Simulation summary

| Formula | Functional | Remark | Segregation energy from its most stable site in bulk Mo (negative if bound) [eV] |
|---|---|---|---|
| C migration along a Σ3 [1-10](111) symmetric tilt boundary of bcc-Mo | RPBE | the same calculation in r2SCAN missed its lab check | -2.22 |